r²SCAN gives MnFeAl2 intermetallic in I4/mmm, tetragonal a ρ × λ (worst axis) of 17.4 ×10⁻¹⁶ Ω m². r²SCAN gives WMoCo2P4 (tungsten molybdenum cobalt phosphide) in P-6m2, hexagonal a ρ × λ (worst axis) of 13.1 ×10⁻¹⁶ Ω m². r²SCAN gives Sr8RhAu2 in C2/m a ρ × λ (worst axis) of 46.3 ×10⁻¹⁶ Ω m². r²SCAN predicts that MnPt9Zn2 intermetallic in P4/mmm, tetragonal has a ρ × λ (worst axis) of 10.9 ×10⁻¹⁶ Ω m² and a current spin polarisation P of -5 %.